Computed values

We ran TASK on a near-interface O interstitial at Al2SiO5 on GaN(0001) (0.0 Å into the amorphous Al2SiO5 from interface 2, the N face, (000-1), of GaN against Al2SiO5, bonded to 1 Al + 3 Ga at charge +2, bonded to 1 Ga + 2 Si at charge -2) (remark: one site in one model; includes a wider rearrangement of the stack; the defect moves or rebonds away from this site; its depth differs with its charge; the same calculation in HSE06 missed its lab check) and found that its effective correlation energy U for defect charge q = +1 is -2.84 eV.
We ran HSE on interstitial carbon near the 4H-SiC(11-20)/SiO2 interface (4.6 Å into the amorphous SiO2 from interface 2, bonded to 1 O + 1 Si at charge +2, bonded to 1 O + 2 Si at charge -2) (remark: one site in one model; includes a wider rearrangement of the stack; its rebonding leaves an atom further out short of a bond; not converged with the cell's size; this method missed its lab check) and found that its effective correlation energy U for defect charge q = +1 is -1.38 eV.